{"formula": "Cs2RbCo(CN)6", "sg": "P21/c", "xc": "r2SCAN meta-GGA", "E_hull [meV atom⁻¹]": 26, "cohesive energy [eV per atom]": 5.33, "mass density [g cm⁻³]": 2.63}